Simulation summary

r²SCAN predicts that AgCu₂F₆ [C2/m, #12] has a square root of the per-axis mean-square displacement (MSD) of Ag at 298 K of 0.105 Å, a square root of the per-axis mean-square displacement (MSD) of Cu at 298 K of 0.102 Å and a square root of the per-axis mean-square displacement (MSD) of F at 298 K of 0.132 Å.

r²SCAN gives ZrIr3B4 [P63/m] a square root of the per-axis mean-square displacement (MSD) of Zr at 298 K of 0.055 Å, a square root of the per-axis mean-square displacement (MSD) of Ir at 298 K of 0.055 Å and a square root of the per-axis mean-square displacement (MSD) of B at 298 K of 0.077 Å.